cesium tungsten nitride (CsW6N9) in P-62m, #189 by r2SCAN -> mass density 10.02 g/cm^3, formation energy ΔEcp relative to the most competing phases 124 meV/atom, E_coh 6.17 eV/atom, density of states at the Fermi energy 0.28 per eV per atom
K11Pt4(HSO3)4(SO3)4Br2Cl7 in P1, no spin by r2SCAN -> mass density 3.28 g/cm^3, E_coh 3.92 eV/atom
RaCdSiTe4 in Ama2, #40 by r²SCAN+rVV10 -> mass density 5.59 g/cm^3, formation energy ΔEcp relative to the most competing phases -6 meV/atom, E_coh 3.34 eV/atom
Lu2HfO5 in Pnma by r2SCAN -> mass density 9.58 g/cm^3, formation energy ΔEcp relative to the most competing phases 63 meV/atom, E_coh 7.45 eV/atom
Ag (silver) in C2/m, #12 by r²SCAN+rVV10 -> mass density 9.77 g/cm^3, formation energy ΔEcp relative to the most competing phases 80 meV/atom, E_coh 3.09 eV/atom, density of states at the Fermi energy 0.25 per eV per atom [measured: Ag (Fm-3m): cohesive energy = 2.95 eV per atom (0 K); Ag (phase not stated): density = 10600 kg/m³ (100 K)]
SrCaSi in Pnma by r2SCAN -> mass density 2.85 g/cm^3, formation energy ΔEcp relative to the most competing phases -20 meV/atom, E_coh 3.40 eV/atom
magnesium hafnium nitride (Mg3Hf4N8) in R-3m, #166 by r2SCAN -> mass density 8.29 g/cm^3, formation energy ΔEcp relative to the most competing phases 277 meV/atom, E_coh 5.95 eV/atom, density of states at the Fermi energy 0.25 per eV per atom
intermetallic Pd5PbBi in I4/mmm, #139 by r2SCAN -> mass density 12.62 g/cm^3, formation energy ΔEcp relative to the most competing phases 22 meV/atom, E_coh 3.93 eV/atom, density of states at the Fermi energy 0.38 per eV per atom